DFT results

Formula	Space group	System	Method	Remark	Result	expt.
CaPd5As2	Immm	-	r²SCAN	-	superconducting temperature at other mu star (0.10) 6.9 K; superconducting temperature at other mu star (0.16) 4.4 K	-
LiMgAlH6	P321	for T = 300 K	r²SCAN	-	lattice thermal conductivity (a) 10 W/(m K); lattice thermal conductivity (b) 10 W/(m K); lattice thermal conductivity (c) 12 W/(m K)	-
SrY2O4	Cmcm	n-type conduction	r2SCAN + spin-orbit coupling	-	Seebeck coefficient at 900 K (doping 1e+18 per cm³) -607 μV/K; Seebeck coefficient at 900 K (doping 1e+19 per cm³) -409 μV/K; Seebeck coefficient at 900 K (doping 1e+20 per cm³) -218 μV/K; Seebeck coefficient at 900 K (doping 1e+21 per cm³) -72 μV/K	-
Ag2In2Se3S	C2	-	HSE06 + spin-orbit coupling	-	undoped Seebeck coefficient (600 K) -703 μV/K; undoped Seebeck coefficient (900 K) -486 μV/K	-
Hg2CdZnS4	I-42m	-	r²SCAN	signs depend on the cell's orientation	piezoelectric stress coefficient (e14) -0.56 C/m²; piezoelectric stress coefficient (e36) -0.37 C/m²	-
Ca3Rh(CN)3	P63/m	n-type conduction	HSE06 + spin-orbit coupling	-	Seebeck coefficient at 600 K (doping 1e+18 per cm³) -558 μV/K; Seebeck coefficient at 600 K (doping 1e+19 per cm³) -361 μV/K; Seebeck coefficient at 600 K (doping 1e+20 per cm³) -176 μV/K; Seebeck coefficient at 600 K (doping 1e+21 per cm³) -51 μV/K	-
Hg2SnSiAs4	I-4	-	r2SCAN+rVV10	-	states at Fermi level with spin-orbit coupling 0.002 per eV per atom	-
CaB4O6F2	P-1	-	r²SCAN	-	electron Frohlich coupling 3.00; electron polaron binding 230 meV; electron polaron mass 1.2 m_e; hole Frohlich coupling 16.2; mean longitudinal polar phonon 74 meV	-
Ba3MgSi2	Ibam	for T = 600 K	r²SCAN	-	lattice thermal conductivity 0.76 W/(m K); isotopically pure lattice thermal conductivity 0.76 W/(m K); lattice thermal conductivity in 100 nm grains 0.64 W/(m K); lattice thermal diffusivity 0.64 mm²/s; isochoric heat capacity 1.18 MJ/(m³ K); heat capacity weighted anharmonic linewidth percent of frequency 5.1	-
Na2B2O4(OH)4·6H2O	P-1	holes in the valence band	r2SCAN + spin-orbit coupling	The holes are so heavy that they may hop rather than move in bands, which the calculation assumes	highest power factor over relaxation time (300 K) 3.5 ×10¹⁰ W/(m K² s); highest power factor over relaxation time (600 K) 2.3 ×10¹⁰ W/(m K² s); highest power factor over relaxation time (900 K) 1.8 ×10¹⁰ W/(m K² s)	-
GeRuS	Pmn21	-	r²SCAN	signs depend on the cell's orientation	piezoelectric strain coefficient (d15) 2.1 pC/N; piezoelectric strain coefficient (d24) 3.5 pC/N; piezoelectric strain coefficient (d31) 1.0 pC/N; piezoelectric strain coefficient (d32) 0.6 pC/N; piezoelectric strain coefficient (d33) 2.2 pC/N	-
C8H24FeGe4N2S10	I-4	-	r2SCAN+rVV10 and HSE06	-	strongest infrared line 383 cm-1; strongest infrared line's intensity 1483 km/mol; total infrared intensity 4967 km/mol; highest polar longitudinal frequency 3176 cm-1	-
Mn2GeSe4	I-42m	at 600 K	r2SCAN+rVV10	-	frequency below which heat is carried (50%) 32 cm-1; frequency below which heat is carried (90%) 80 cm-1	-
Ca4Al6O12Te	I-43m	holes in the valence band	r2SCAN + spin-orbit coupling	The holes are so heavy that they may hop rather than move in bands, which the calculation assumes	highest power factor over relaxation time (300 K) 3.9 ×10¹⁰ W/(m K² s); highest power factor over relaxation time (600 K) 2.5 ×10¹⁰ W/(m K² s); highest power factor over relaxation time (900 K) 1.8 ×10¹⁰ W/(m K² s)	-
Na6BeS4	P63mc	-	r²SCAN	-	mean phonon frequency (Na) 168 cm-1; mean phonon frequency (Be) 419 cm-1; mean phonon frequency (S) 205 cm-1	-
Ag2HgGeTe2S2	Fmm2	n-type conduction	HSE06 + spin-orbit coupling	-	Seebeck coefficient at 900 K (doping 1e+18 per cm³) -179 μV/K; Seebeck coefficient at 900 K (doping 1e+19 per cm³) -217 μV/K; Seebeck coefficient at 900 K (doping 1e+20 per cm³) -124 μV/K	-
AgHgPS4	Pc	-	r²SCAN	signs depend on the cell's orientation	second-harmonic coefficient (d11) 42.0 pm/V; second-harmonic coefficient (d32) 35.3 pm/V; second-harmonic coefficient (d31) -28.9 pm/V; second-harmonic coefficient (d13) -20.9 pm/V; second-harmonic coefficient (d12) -16.5 pm/V; second-harmonic coefficient (d33) 3.20 pm/V	-
inverse spinel CuGa2O4	Imma	for T = 300 K	r²SCAN	-	lattice thermal conductivity (a) 26 W/(m K); lattice thermal conductivity (b) 26 W/(m K); lattice thermal conductivity (c) 17 W/(m K)	-
Pd2GeO6	C2/m	n-type conduction	r2SCAN + spin-orbit coupling	-	highest power factor over relaxation time (with a coefficient of at least 100 microvolt per K, 300 K) 6.2 ×10¹⁰ W/(m K² s)	-
Sr3MnTiO7	I4mm	-	r2SCAN+U	-	rms displacement at 298 K (O, c) 0.081 Å; rms displacement at 298 K (O, perpendicular to c) 0.083 Å	-
Ta5Ge3	I4/mcm	-	r²SCAN	-	resistivity at 300 K (a) 32 μΩ cm; resistivity at 300 K (c) 35 μΩ cm	resistivity = 159.9 μΩ cm (α, 298 K)
CrN	I41md	-	r²SCAN	-	energy of formation -0.5 eV/atom	CrN (γ, Fm-3m): formation enthalpy = -29 kcal/mol
LuZnPO	R-3m	for T = 600 K	r²SCAN	-	frequency below which heat is carried in 100 nm grains (50%) 69 cm-1; frequency below which heat is carried in 100 nm grains (90%) 140 cm-1	-
BaRu6O12	P4/n	for T = 600 K	r²SCAN	metallic, and in good metals electrons carry most of the heat; the lattice part leaves out scattering by electrons, so may be too high	lattice thermal conductivity (a) 2.1 W/(m K); lattice thermal conductivity (b) 2.1 W/(m K); lattice thermal conductivity (c) 5.0 W/(m K)	-